Simulation summary

W₃Al₂GeSi₃ (space group C2); r²SCAN; average vacancy-set energy 2.12 eV
Nb₈Fe (space group Fmmm); r²SCAN; average vacancy-set energy 2.35 eV
Pt₃Ag₂ (space group R3̄m); r²SCAN; average vacancy-set energy 1.04 eV
Ba₄LaIn₄Bi₅ (space group P4nc); r2SCAN+rVV10; average vacancy-set energy 1.53 eV
Ba₂Mg₆Si₃ (space group P6̄2m); r²SCAN; average vacancy-set energy 1.35 eV
Tb2Ta3Si4 (space group P21/c); r²SCAN; average vacancy-set energy 2.83 eV
LaIr₂Al₉ (space group I4₁/amd); r²SCAN; average vacancy-set energy 0.92 eV
ScMg₃ (space group Pm3̄m); r²SCAN; average vacancy-set energy 1.47 eV
Ir₂ZnAl (space group P4/mmm); r²SCAN; average vacancy-set energy 2.07 eV
FeNi5 (space group C2/m); r²SCAN; average vacancy-set energy 1.60 eV
Zr₂CuAl₅ (space group I4/mmm); r²SCAN; average vacancy-set energy 1.63 eV
LaCuSi (space group P6₃/mmc); r²SCAN; average vacancy-set energy 2.08 eV
YNiGa (space group Pnma); r²SCAN; average vacancy-set energy 1.69 eV
YZrZn₁₇ (space group R3m); r²SCAN; average vacancy-set energy 0.62 eV
Pr₅Si₄ (space group P4₁2₁2); r²SCAN; average vacancy-set energy 1.14 eV
Re₂Fe₇ (space group P3̄m1); r²SCAN; average vacancy-set energy 1.94 eV